First-principles data

Calculations on orthorhombic Ca2PdIrIn (Pmmm) (SL with (m, n) = (1, 1)) with r2SCAN yield a mean distance from Pd to its 3 nearest neighbours of 2.707 Å.